Calculated properties

DFT-PBEsol gives Ti5Ru in Cmmm (remark: without LO-TO splitting) a maximum zone-center phonon frequency (no LO-TO splitting) of 270 cm^-1.

DFT (r2SCAN) gives Sr2Ni2Ru2Si3Ge in C2 an average volume per atom of 17.7 A^3/atom.

B1WC gives MgAg2GeSe4 in I-4 an average volume per atom of 25.1 A^3/atom.

optB86b-vdW gives ordered Sn0.625Si0.375 in P-43m an E_form of 0.15 eV atom⁻¹.

r2SCANh gives Na5H4F in C2/m a computed electronic band gap of 5.15 eV.

MACE-MPA-0 (machine-learned potential) predicts that SrNiSO6 in P312 (remark: without LO-TO splitting) has a maximum zone-center phonon frequency (no LO-TO splitting) of 705 cm^-1.

r2SCAN+D3(BJ) predicts that Al2C in P6_3/mmc (remark: without LO-TO splitting) has a maximum zone-center phonon frequency (no LO-TO splitting) of 688 cm^-1.

hybrid DFT (HSE06) predicts that LiYS2 in P4/mmm has an average volume per atom of 20.1 A^3/atom.

DFT-PBEsol predicts that Sc3AgZn3Si2 in P-62m has a wavenumber of the lowest-lying optical phonon at the Brillouin zone centre (negative if imaginary) of 116.7 cm^-1, a basal-plane ρe-ph at 300 K of 31.05 uOhm cm, a ρc (phonon-limited, 300 K) of 15.40 uOhm cm, an e-ph coupling constant of 0.128 and a mean free path le of conduction electrons at 300 K of 14.59 nm.

DFT (r2SCAN) predicts that Rb2NaTlI4 in P2/m has a me* of 0.54 m_e.

r2SCAN+D3(BJ) predicts that Be2Si2AsP3 in C2 has a mean electronic dielectric constant ε∞ of 8.941 and a directionally averaged long-wavelength refractive index of 2.990.

WC gives SrLa2TiO6 in R-3 an average volume per atom of 14.5 A^3/atom.